DFT results

CaSrZr$_2$O$_6$ [P4/mmm] | SCAN (remark: doubtful: it includes the strain energy of another functional's geometry) | E$_f$: -3.6 eV/atom
LaBiAl$_2$O$_6$ [I$\bar{4}$2m] | PBE | E$_f$: -2.6 eV/atom